Simulation summary

tetragonal Rb$_{2}$TeF$_{4}$Br$_{2}$ (I4/mmm, tetragonal) by r²SCAN => min. optical phonon freq. at Γ (imag. as negative) 31.07 cm-1, direction-averaged optical dielectric constant 2.837, zero-frequency electronic refractive index (directional average) 1.684, birefringence (n$_{e}$ − n$_{o}$) 0.486
orthorhombic Cs$_{2}$Y$_{2}$MgCdSe$_{6}$ (Amm2, orthorhombic) by PBEsol => min. optical phonon freq. at Γ (imag. as negative) 33.49 cm-1, direction-averaged optical dielectric constant 5.463, zero-frequency electronic refractive index (directional average) 2.337
tetragonal Sc$_{4}$HfTiIn$_{6}$ (I4/mmm, tetragonal) by PET-OMat-S (machine-learned potential) => min. optical phonon freq. at Γ (imag. as negative) 62.79 cm-1
tetragonal AgH$_{2}$N (P$\bar{4}$2$_{1}$m, tetragonal) by SevenNet-l3i5+D3(BJ) (machine-learned potential) => min. optical phonon freq. at Γ (imag. as negative) -115.7 cm-1
Ga2Se2S (Cm), -3% biaxial strain in the (100) plane by PET-OMAD-S+D3(BJ) (machine-learned potential) => min. optical phonon freq. at Γ (imag. as negative) 42.65 cm-1
Tl2Ga3P3S3 (Pm) by r²SCAN => min. optical phonon freq. at Γ (imag. as negative) 28.39 cm-1
hexagonal SrAuSb (P$\bar{6}$m2, hexagonal), +0.8% uniaxial strain along [11-20] by PBEsol => min. optical phonon freq. at Γ (imag. as negative) 28.48 cm-1
tetragonal VTl$_{2}$F$_{4}$ (I4/mmm, tetragonal), +0.8% biaxial strain in the (001) plane by PBEsol => min. optical phonon freq. at Γ (imag. as negative) 30.37 cm-1